Computed values

compound  system  functional  remark  net charge on Cl from ground-state IAO population analysis [e]
orthorhombic Hf0.5Zr0.5O2(100) on amorphous SiO2  added Cl atom (bonded to 1 Hf at 2.47 Å and 1 Zr at 2.52 Å with an angle of 103°; 0.1 Å into the amorphous SiO2 from the interface) at an O vacancy with added Cl (charge -1; 0.1 Å into the amorphous SiO2 from the interface) in a stack  DFT-HSE06  one small model of the interface; the alloy is an ordered stand-in; includes a wider rearrangement of the stack; atoms move off their sites  -0.26